First-principles data

At the PBEsol ΔSCF on r2SCAN+rVV10 geometries level, a C atom (in CH3O; bonded to 3 H and O) of reacted MeOH (split into CH3O (on Zr) and H (on O)) on clean (001) face of ZrO$_{2}$ in the monoclinic phase (coverage = 0.93/nm2) (remark: its lab check passed, but had no case like this; the surface is metastable, as it has a lower form; other products may be lower) shows a core-level C 1s binding energy (from the vacuum level of the adsorbate-free surface, calibrated to one measured line) of 291.64 eV.

At the RPBE ΔSCF on r2SCAN+rVV10 geometries level, a C atom (in C2H6N; bonded to 3 H and N; one of 2 alike) of the adsorbed product of the step Sn(NMe2)4 → Sn(NMe2)3* + NMe2* on bare TiN(100) (coverage 0.86 per nm²) (remark: its lab check passed, but had no case like this; the product may have lower forms; the hole is probably overscreened in this small cell) shows a core-level C 1s binding energy (from the Fermi level, calibrated to one measured line) of 286.10 eV.

At the PBEsol ΔSCF on r2SCAN+rVV10 geometries level, a C atom (in C5H2F5O2; bonded to O and 2 C, and to N of the surface) of reacted hexafluoroacetylacetone (enol) (split into C5H2F5O2 (on Al and N) and F (on Al)) on bare AlN(10-10) (coverage 1.08 per nm²) (remark: its lab check passed, but had no case like this; other products may be lower) shows a core-level C 1s binding energy (from the vacuum level of the adsorbate-free surface, calibrated to one measured line) of 293.03 eV.

According to r2SCAN ΔSCF on r2SCAN+rVV10 geometries, a C atom (bonded to 3 H and Si; one of 3 alike) of intact adsorbed trimethyl(pyrrolidino)silane on W(110) (clean surface) (coverage = 0.88/nm2) (remark: its lab check passed, but had no case like this) has a core-level C 1s binding energy (from the Fermi level, calibrated to one measured line) of 284.24 eV.

According to r2SCAN ΔSCF on r2SCAN+rVV10 geometries, a C atom (bonded to 3 H and Si; one of 3 alike) of intact adsorbed SiMe3(OH) on hydroxylated ($\bar{1}$11) surface of monoclinic HfO$_{2}$ with 2.3 terminal and 2.3 bridging OH groups per nm² (coverage = 0.76/nm2) (remark: its lab check passed, but had no case like this) has a core-level C 1s binding energy (from the vacuum level of the adsorbate-free surface, calibrated to one measured line) of 289.38 eV.

At the PBEsol ΔSCF on r2SCAN+rVV10 geometries level, a C atom (bonded to 3 H and Al; one of 2 alike) of intact adsorbed AlMe2(OiPr) on GaAs(110) (clean surface) (coverage = 0.74/nm2) (remark: its lab check passed, but had no case like this) shows a core-level C 1s binding energy (from the vacuum level of the adsorbate-free surface, calibrated to one measured line) of 288.29 eV.

At the PBEsol ΔSCF on r2SCAN+rVV10 geometries level, a C atom (bonded to H and 2 C; one of 5 alike) of intact adsorbed aniline on amorphous Si$_{3}$N$_{4}$ surface bearing 4.3 F nm⁻² and 4.3 NH nm⁻² (coverage = 0.86/nm2) (remark: its lab check passed, but had no case like this; one small patch, and a learned potential made the glass; the surface is metastable, as it has a lower form) shows a core-level C 1s binding energy (from the vacuum level of the adsorbate-free surface, calibrated to one measured line) of 289.98 eV.

At the r2SCAN ΔSCF on r2SCAN+rVV10 geometries level, a C atom (in C8H17N2Ni; bonded to H, N and 2 C; C-N 1.46 Å, C-C 1.52 to 1.53 Å) of the adsorbed product of the step O-H* + Ni(iPr-amd)2 → O-Ni(iPr-amd)* + HiPr-amd (iPr-amd = N,N'-diisopropylacetamidinato) on α-cristobalite SiO2(101) with 4.9 single silanols per nm² (coverage 0.61 per nm²) (remark: its lab check passed, but had no case like this; the product may have lower forms) shows a core-level C 1s binding energy (from the vacuum level of the adsorbate-free surface, calibrated to one measured line) of 291.82 eV.

At the PBEsol ΔSCF on r2SCAN+rVV10 geometries level, a C atom (bonded to H and 2 O, and to O of the surface) of intact adsorbed HCOOH on hydroxylated wurtzite ZnO(0001) surface with 5.6 OH per nm² in bridge sites (coverage = 0.92/nm2) (remark: the slab has an unscreened polarization field; the slab's own field lowers the top's lines by roughly 0.2 eV against the substrate's; at best metastable, as a reacted form is lower; a bond of the surface opens) shows a core-level C 1s binding energy (from the vacuum level of the adsorbate-free surface, calibrated to one measured line) of 292.24 eV.

According to RPBE ΔSCF on r2SCAN+rVV10 geometries, a C atom (in C2H6Al; bonded to 3 H and Al, and to Cu of the surface) of the adsorbed product of the step AlMe3 → AlMe2* + Me* on Cu(100) (clean surface) (coverage = 0.99/nm2) (remark: its lab check passed, but had no case like this; the product may have lower forms) has a core-level C 1s binding energy (from the Fermi level, calibrated to one measured line) of 283.42 eV.

According to r2SCAN ΔSCF on r2SCAN+rVV10 geometries, a C atom (bonded to O and Co, and to Ir of the surface; one of 2 alike) of intact adsorbed CoCp(CO)2 on (111) surface of iridium with 25% of its fcc hollows occupied by oxygen in a 2×2 superstructure (coverage = 0.98/nm2) (remark: its lab check passed, but had no case like this; at best metastable, as a reacted form is lower; a bond of the surface opens) has a core-level C 1s binding energy (from the Fermi level, calibrated to one measured line) of 285.80 eV.

According to r2SCAN ΔSCF on r2SCAN+rVV10 geometries, a C atom (in C5H5Co; bonded to H, 2 C and Co; one of 5 alike) of the adsorbed product of the step O-H* + CoCp2 → O-Co(C5H5)* + CpH on hydroxyl-covered (0001) face of alpha-Al$_{2}$O$_{3}$ bearing 15.3 bridged OH groups per square nanometre (coverage = 0.73/nm2) (remark: its lab check passed, but had no case like this; the program warned about the relaxation's electronic state; the product may have lower forms) has a core-level C 1s binding energy (from the vacuum level of the adsorbate-free surface, calibrated to one measured line) of 288.38 eV.

According to RPBE ΔSCF on r2SCAN+rVV10 geometries, a C atom (bonded to H, 2 C and Co; C-C 1.42 to 1.43 Å, C-Co 2.09 Å; one of 5 alike) of intact adsorbed CoCp2 on bare Ru(0001) (coverage 0.99 per nm²) (remark: its lab check passed, but had no case like this; may be in another magnetic state; a charge-transfer final state, so the main line may lie higher) has a core-level C 1s binding energy (from the Fermi level, calibrated to one measured line) of 284.53 eV.

According to r2SCAN ΔSCF on r2SCAN+rVV10 geometries, a C atom (in C4H10Ga; bonded to 2 H, C and Ga; C-C 1.53 Å, C-Ga 1.98 Å) of reacted GaEt3 (split into C4H10Ga (on O) and C2H5 (on Ga)) on adsorbate-free β-Ga$_{2}$O$_{3}$(010) (coverage = 0.73/nm2) (remark: its lab check passed, but had no case like this; the surface is metastable, as it has a lower form; other products may be lower) has a core-level C 1s binding energy (from the vacuum level of the adsorbate-free surface, calibrated to one measured line) of 290.18 eV.

According to PBEsol ΔSCF on r2SCAN+rVV10 geometries, a C atom (in C5HF6O2; bonded to O and 2 C; one of 2 alike) of reacted hexafluoroacetylacetone (enol) (split into C5HF6O2 (on Y) and H (on O)) on fluorinated (111) face of bixbyite-structured Y$_{2}$O$_{3}$ carrying 3.1 bridging fluorine atoms per square nanometer (coverage = 0.52/nm2) (remark: its lab check passed, but had no case like this; other products may be lower; less sure, as electrons probably drifted into a level that the hole pulls down) has a core-level C 1s binding energy (from the vacuum level of the adsorbate-free surface, calibrated to one measured line) of 292.34 eV.

At the PBEsol ΔSCF on r2SCAN+rVV10 geometries level, a C atom (bonded to 2 H, O and C) of intact adsorbed EtOH on bare silicon (111) in the adatom and rest-atom (2×2) reconstruction (coverage = 0.65/nm2) (remark: the real surface's full reconstruction is left out; less sure, as electrons probably drifted into a level that the hole pulls down) shows a core-level C 1s binding energy (from the vacuum level of the adsorbate-free surface, calibrated to one measured line) of 292.38 eV.

At the r2SCAN ΔSCF on r2SCAN+rVV10 geometries level, a C atom (bonded to 3 H and N; C-N 1.48 Å; one of 2 alike) of intact adsorbed Hf(NEtMe)4 on amorphous InGaZnO$_{4}$ surface with OH at an areal density of 6.9 nm⁻² (coverage = 0.43/nm2) (remark: its lab check passed, but had no case like this; one small patch, and a learned potential made the glass; the surface is metastable, as it has a lower form; at best metastable, as a reacted form is lower) shows a core-level C 1s binding energy (from the vacuum level of the adsorbate-free surface, calibrated to one measured line) of 290.48 eV.

At the r2SCAN ΔSCF on r2SCAN+rVV10 geometries level, a C atom (bonded to 3 F and C; one of 2 alike) of intact adsorbed hexafluoroacetylacetone (enol) on InP(110) (clean surface) (coverage = 0.68/nm2) (remark: its lab check passed, but had no case like this; less sure, as electrons probably drifted into a level that the hole pulls down) shows a core-level C 1s binding energy (from the vacuum level of the adsorbate-free surface, calibrated to one measured line) of 296.66 eV.